formula  space group  functional  density [g/cm³]  mean distance to the nearest neighbour [Å]  lattice constant a [Å]  lattice constant b [Å]  lattice constant c [Å]  β of the conventional cell [°]
CoAgAl5  Cm  PBEsol  4.793  2.540  9.076  2.812  8.194  91.74